Computed values

tetragonal WRhCu2 (P4/mmm)
functional: LDA
V/N: 12.8 A^3/atom